Computed values

| formula | symmetry | case | functional | result |
|---|---|---|---|---|
| triclinic C4H8N3O4P | P1 | - | MN12-SX | theoretical E_gap 4.66 eV |
| tetragonal Pb5SnSe3S3 | P4/mmm | - | LDA | average volume per atom 25.6 A^3/atom |
| trigonal SrZnBiH | P3m1 | - | optPBE-vdW | average volume per atom 23.2 A^3/atom |
| Pt2Ag3 | I4/mmm | on the lattice of Pt2Pd3 | OFR2 | N(E) within ~0.2 eV of E_F 0.409 states/eV per atom |